First-principles data

monoclinic HfO$_{2}$, pair made of Sn incorporated on the Hf sublattice and a native O interstitial, charge +1, spin 1/2, about C1 symmetry, nucleus: O with 1 O at 1.37 Å, 2 Hf at 2.16 to 2.26 Å and 1 Sn at 2.40 Å, 1.37 Å from the atom with the most spin / hybrid DFT (HSE06) / principal component of A(¹⁷O) with the smallest absolute value 9.91 MHz / ¹⁷O HFC principal value A$_{ii}$ (second largest in magnitude) 15.6 MHz / ¹⁷O HFC principal value A$_{ii}$ (greatest in magnitude) -81.2 MHz / core-polarisation term of the isotropic ¹⁷O HFCC 23.0 MHz
gaseous SnMe(SiH3), name: methyl(silyl)tin / G0W0@ωB97X-D3(BJ)//ωB97X-D3(BJ) / negative of the energy of occupied level 1 relative to vacuum, counted from the highest, degenerate levels grouped 8.1 eV
amorphous multicomponent oxide with In, Ga and Zn cations in a mole ratio of 1:3:6, O atom (bonded to 2 Ga and 2 Zn at 1.88 to 2.28 Å), undefected host, quenched structure no. 6 / DFT (r2SCAN) (remark: such values missed their lab check; a learned potential made the glass) / ¹⁷O quadrupole coupling constant (C_Q) -2.68 MHz / quadrupolar asymmetry 0.54
GeTe (space group R3m, rhombohedral), polar rhombohedral phase, uniaxial tensile stress along [2-1-10], lateral stresses relaxed / DFT (r2SCAN) (remark: not checked against measurements; approximate; only a few wavevectors were tested) / critical true stress σ$_{c}$ (elastic instability occurs first) 1.91 GPa / relative elongation ΔL/L$_{0}$ at the first loss of stability 2.9 %